formula & case & functional & remark & result \\
\hline
MoO$_{2}$Br$_{2}$(a) → MoOBr$_{2}$(a) + O(a) on the Si-terminated (112) face of the tetragonal polymorph of MoSi$_{2}$ & - & RPBE//rev-vdW-DF2 & this method puts whole depositions too far uphill & reaction energy (each species adsorbed separately) -0.47 eV \\
decomposition of adsorbed CCHCC to adsorbed CHC and adsorbed C2 on the W(110) surface & - & rev-vdW-DF2 & not checked against measurements & reaction energy (each species adsorbed separately) -1.31 eV \\
bare TiN(100) & reaction [C5H7O2]* + Zr(NMe2)4 → NMe2* + [C5H7O2]Zr(NMe2)3* (Zr(NMe2)4 = tetrakis(dimethylamido)zirconium) at a full inhibitor layer of acetylacetone (enol) (bound by Hacac → C5H7O2* + ½ H2; 3.4 per nm²), less one molecule per cell,, 1.78 nm² cell & r²SCAN+rVV10 & not checked against measurements; other bonds change too & reaction energy (from the separated reactants to the adsorbed products) -0.50 eV \\
cyclo[CCCH$_{2}$CH$_{2}$CHCHCH$_{2}$CH$_{2}$]* + * → cyclo[CCCH$_{2}$CH$_{2}$CHCHCH$_{2}$CH]* + H* over Ru(0001) & - & r²SCAN+rVV10//rev-vdW-DF2 & not checked against measurements & reaction energy (each species adsorbed separately) -0.36 eV \\
step in which adsorbed Ir(CH$_{2}$CHCH$_{2}$)$_{2}$ and adsorbed H react to give adsorbed Ir(CH$_{2}$CHCH$_{2}$) and adsorbed CH$_{3}$CHCH$_{2}$ on Al/Ir-terminated IrAl(110) & - & RPBE//rev-vdW-DF2 & this method puts whole depositions too far uphill; a bond is so stretched that an adsorbate may be little more than its pieces & reaction energy (each species adsorbed separately) -0.42 eV \\
reaction Ru(acac)3* → Ru(acac)2* + acac* on Ru/Si-terminated CsCl-type RuSi(110) & acac: acetylacetonate & RPBE//rev-vdW-DF2 & this method puts whole depositions too far uphill & reaction energy (each species adsorbed separately) -1.03 eV \\
Cu$_{2}$O(100) with 5.6 bridging OH/nm² (model of native copper oxide) & reaction Hf(OiPr)4 → Hf(OiPr)3* + OiPr* (with further changes of bonds; Hf(OiPr)4 = tetraisopropoxohafnium), 1.43 nm² supercell & optB88-vdW//r²SCAN+rVV10 & not checked against measurements; other bonds change too & reaction energy (from the separated reactants to the adsorbed products, with the surface annealed) -1.71 eV \\
the reaction CHCCHCC* → CHCCH* + C2* on Mo(110) & - & optB88-vdW//rev-vdW-DF2 & not checked against measurements & reaction energy (each species adsorbed separately) -0.46 eV \\
methyl-terminated amorphous SiO$_{2}$ with residual OH (2.8 Si-CH$_{3}$ and 1.4 OH per nm²), a model of SiOCH & reaction O-H* + Ru(dmpd)2 → O-Ru(dmpd)* + Hdmpd (Ru(dmpd)2 = bis(2,4-dimethylpentadienyl)ruthenium), 1.45 nm² supercell & HSE06-D3(BJ)//r²SCAN+rVV10 & not checked against measurements; one patch of a glass that a learned potential made; the slab may have a lower form & reaction energy (from the separated reactants to the adsorbed products) -0.53 eV; reaction energy (from the separated reactants to the separated products) 0.87 eV; desorption energy of the gaseous product 1.39 eV \\
loss of a C atom from CCHCHC(C)CC* to the Ir(211) surface, leaving CCHCHC(C)C* + C* & - & r²SCAN+rVV10//rev-vdW-DF2 & not checked against measurements & reaction energy (each species adsorbed separately) -0.40 eV \\
otherwise clean silicon (001)-(2×1) surface & reaction GeH3* → GeH2* + H* (decomposition of an adsorbed fragment; the group's H moves to a surface Si atom that is three or more bonds from its site, and its Ge atom bonds to a surface Si atom that is two bonds from its site) at the two atoms of one dimer (Si-GeH3 and Si-H), 2.36 nm² surface cell & RPBE//r²SCAN+rVV10 & not checked against measurements; the path was followed in a higher electronic state & reaction energy -0.44 eV \\
the reaction SiH2F2* → SiHF2* + H* on Ni/Si-terminated NiSi(111) & - & optB88-vdW//rev-vdW-DF2 & not checked against measurements & reaction energy (each species adsorbed separately) -1.12 eV \\